First-principles data

regular Si–Si bond near the Si(001)/SiO2 interface, 0.2 Å into the amorphous SiO2 from interface 2, total charge 0, reaction: Si-Si + H2O → Si-OH + H-Si by r2SCAN meta-GGA (remark: one path at one site in one model; the bonds that change differ from those named; an end point may not be fully relaxed; not checked against measurements) => initial-state energy, EIS, with the lone neutral site and H2O in the gas phase as the energy zero -0.18 eV, ETS − E(site⁰) − E(H2O, gas) 2.07 eV, final-state energy relative to the isolated neutral site and gas-phase H2O 0.19 eV
regular gallium-oxygen bond near the interface of amorphous HfO2 on amorphous InGa3Zn2O8, 2.2 Å into the amorphous InGa3Zn2O8 from interface 1, total charge 0, reaction: Ga-O + H2O → Ga-OH + H-O by r2SCAN meta-GGA (remark: one path at one site in one model; may include a change elsewhere in the stack; not checked against measurements) => initial-state energy, EIS, with the lone neutral site and H2O in the gas phase as the energy zero -0.15 eV, ETS − E(site⁰) − E(H2O, gas) 0.40 eV, final-state energy relative to the isolated neutral site and gas-phase H2O -0.14 eV